{"formula": "SrMg2MnSe4", "sg": "Cmcm", "xc": "r2SCAN", "E_form [eV/atom]": -1.47}
{"formula": "MnCr2Se4", "sg": "C2/m", "xc": "r2SCAN", "E_form [eV/atom]": -0.87}
{"formula": "BaCu2V2O8", "sg": "I-42d", "xc": "r2SCAN", "E_form [eV/atom]": -2.21}
{"formula": "Ti4Ni3Ga", "sg": "R-3m", "xc": "r2SCAN", "E_form [eV/atom]": -0.38}
{"formula": "Ti5Re24", "sg": "I-43m", "xc": "r2SCAN", "E_form [eV/atom]": -0.26}
{"formula": "SrAgBi2", "sg": "I4/mmm", "xc": "r2SCAN+rVV10", "E_form [eV/atom]": -0.49}
{"formula": "SrYAu2Ge2", "sg": "P-3m1", "xc": "r2SCAN", "E_form [eV/atom]": -0.83}
{"formula": "CaMgBi3", "sg": "Pbcm", "xc": "r2SCAN+rVV10", "E_form [eV/atom]": -0.43}
{"formula": "C19H17BrO2", "sg": "P-1", "xc": "r2SCAN+rVV10", "E_form [eV/atom]": -0.10}
{"formula": "Zr3PdAl3Si2", "sg": "P-62m", "xc": "r2SCAN", "E_form [eV/atom]": -0.77}
{"formula": "C4H9N7", "sg": "P2_1/m", "xc": "r2SCAN+rVV10", "E_form [eV/atom]": -0.01}
{"formula": "ScNiB2", "sg": "Pnma", "xc": "r2SCAN", "E_form [eV/atom]": -0.70}
{"formula": "NbCuGeSi", "sg": "P4/nmm", "xc": "r2SCAN", "E_form [eV/atom]": -0.37}
{"formula": "WPt6Cu", "sg": "P4/mmm", "xc": "r2SCAN", "E_form [eV/atom]": -0.27}
{"formula": "CaYFe2O6", "sg": "Pmn2_1", "xc": "r2SCAN+U", "E_form [eV/atom]": -2.54}
{"formula": "C15 CaAl2", "sg": "Fd-3m", "measured": "formation enthalpy -100 kJ/mol", "xc": "r2SCAN", "E_form [eV/atom]": -0.36}
{"formula": "Y2MgNi4Ge3", "sg": "P-4m2", "xc": "r2SCAN", "E_form [eV/atom]": -0.62}
{"formula": "LaMg5", "sg": "Cmmm", "xc": "r2SCAN", "E_form [eV/atom]": -0.04}
{"formula": "PtVTe2", "sg": "P2_1/c", "xc": "r2SCAN+rVV10", "E_form [eV/atom]": -0.38}
{"formula": "Cs2RhBr2F4", "sg": "I4/mmm", "xc": "r2SCAN+rVV10", "E_form [eV/atom]": -2.05}
{"formula": "YNi2Zn9", "sg": "I41/amd", "xc": "r2SCAN", "E_form [eV/atom]": -0.29}
{"formula": "La3Ni4Ga2", "sg": "C2/m", "xc": "r2SCAN", "E_form [eV/atom]": -0.48}
{"formula": "Ca2AgIn3", "sg": "Pmm2", "xc": "r2SCAN", "E_form [eV/atom]": -0.50}
{"formula": "Ba2B2O5", "sg": "Immm", "xc": "r2SCAN", "E_form [eV/atom]": -2.89}